First-principles data

Q: What does r²SCAN+rVV10 give for Sr2MgSe3 [Pnma]?
A: The mean Bader basin volume (Sr) is 19.8 Å³, the mean Bader basin volume (Mg) is 6.3 Å³ and the mean Bader basin volume (Se) is 39.5 Å³.

Q: What does r²SCAN+SOC give for C10H8N2O4S [P-1]?
A: The valence spin splitting is 0.00 meV, the valence spin splitting coefficient α is 0.00 eV Å, the conduction spin splitting is 0.00 meV and the conduction spin splitting coefficient α is 0.00 eV Å.